Simulation summary

Q: What does HSE06 give for MnZnCd2In3 (space group C2/m, monoclinic)?
A: The calculated band gap is 0.00 eV.

Q: What does MACE-MPA-0 (machine-learned potential) give for Na2GaI3 (space group C2/m) (Immm order)?
A: The volume is 36.0 Å³/atom.

Task: estimate the PBEsol result for Pd3Al (space group Cmmm, orthorhombic).
Answer: density of states within about 0.2 eV of the Fermi level 0.533 states/eV per atom

Task: estimate the r2SCAN result for Y3Rh2ZnAu2 (space group Ama2, orthorhombic).
Answer: longest distance from Au to its first shell of neighbours 3.193 Å

Q: What does PBEsol give for LaAg2BiS4 (space group P2/m, monoclinic)?
A: The calculated smallest direct gap is 0.780 eV.

Q: What does LDA give for Y2TiPd6 (space group P6/mmm) (remark: doubtful: it includes the strain energy of another functional's geometry)?
A: The formation energy is -0.49 eV/atom.

Q: What does evGW@r²SCAN give for Li8SnGeO8 (space group Amm2, orthorhombic) (+3% shear strain between [010] and [001])?
A: The calculated smallest direct gap is 6.796 eV and the median energy of the optical transitions is 13.61 eV.

Q: What does SCC-DFTB+LJ (tight binding) give for C20H20S2 (space group P-1, triclinic) (remark: doubtful)?
A: The electron effective mass is 7.48 m_e.